First-principles data

RPBE on rescaled rev-vdW-DF2 geometries gives subsurface carbon occupying an interstitial position in Al-terminated NiAl(100) (1.5 C atoms/nm², most stable site 2.15 to 4.3 Å deep) (remark: the same calculation in rev-vdW-DF2 missed its lab check on pure metals) an energy difference ΔE with respect to C at the surface adsorption site of 2.73 eV.